First-principles data

TaFePt2 (space group I4/mmm), (100) surface, 3.8 Å film | PBEsol | mean distance to the nearest neighbour: 2.552 Å | distance between the film's outermost nuclei: 1.882 Å | shortest distance between two atoms: 2.508 Å
intermetallic TiTaMo4 (space group Cmmm), (010) surface plane, 4.8 Å film | r2SCAN | mean distance to the nearest neighbour: 2.626 Å | distance between the film's outermost nuclei: 2.763 Å | shortest distance between two atoms: 2.626 Å
intermetallic Ta6Nb, (100) film, about 10 Å thick ({210} on the underlying cubic axes), with Zr for the outermost Ta | PBEsol | mean distance to the nearest neighbour: 2.781 Å | height between the outermost atoms: 9.335 Å | distance from a replaced site to the nearest atom of the rest of the film: 2.774 Å
intermetallic BaAuZnGa2 (space group I-4m2), (100) surface plane, 9.2 Å film | r2SCAN | mean distance to the nearest neighbour: 2.744 Å | distance between the film's outermost nuclei: 7.140 Å | shortest distance between two atoms: 2.523 Å